Computed values

We ran DFT-PBEsol on In2GaYN4 (Amm2) (remark: without LO-TO splitting) and found that its top optical phonon is 629 cm⁻¹.
When NaBaLaBr6 (P3) is calculated with GW (G0W0 from HSE06), the calculated band gap is 6.63 eV.
We ran DFT (LDA) on Mn3B (Pnma) (cell parameters taken from Mn3C) and found that its density of states within about 0.4 eV of the Fermi level is 1.080 states/eV per atom.
We ran DFT-r2SCAN on Lu2AlNbO7 (Cm) (+0.8% (001) biaxial strain) and found that its longest distance from Al to its first shell of neighbours is 1.808 Å and its strain normal to the (001) plane is -0.862 %.
When InTi4NiSe8 (F-43m) is calculated with DFT-r2SCAN (remark: doubtful), the volume is 21.8 Å³ per atom.
We ran DFT-r2SCAN on Hf2TiSiO8 (P2/m) (pressurized to 6 GPa) and found that its hole mass (harmonic mean over directions) is 1.813 m_e.
We ran HLE16 on lithium niobate-type MgTiO3 (-1% (0001) biaxial strain) and found that its hole mass (harmonic mean over directions) is 2.327 m_e.
We ran MACE-MPA-0 (machine-learned potential) on V2Ir3Zn (P4/mmm) and found that its bulk modulus is 237 GPa.
We ran PET-OMat-S (machine-learned potential) on ordered Hf0.8Zr0.2Ag (P4/mmm) and found that its energy of formation is 0.04 eV per atom.
We ran PET-MAD-S 1.6 (machine-learned potential) on CaTi2O4 (Cmcm) (-0.5% biaxial strain in the (001) plane) and found that its energy relative to the unstrained cell is 0.550 meV/atom and its mean in-plane stress, positive in tension is -1.628 GPa.
When orthorhombic SrMoO3 (sheared by +2.25% between the [100] and [001] axes) is calculated with AM05+U, the calculated band gap is 0.00 eV.
When ScHfIn (P4/nmm) is calculated with DFT-r2SCAN, the volume is 23.6 Å³ per atom.